Computed values

CuAu-I ordered InGaAs2 (space group P-4m2) by r2SCAN+rVV10 => net magnetic moment 0.00 μB per atom